formula & symmetry & case & theory & nearest-neighbour Sr–Se distance, charge state +1 [Å] & distance of the Sr atom from the lattice site, charge +1 [Å] \\
\hline
MgZnSe2 & P-4m2 & Sr on Zn's site, an ordered alloy & r²SCAN+rVV10 & 2.88 & 0.32 \\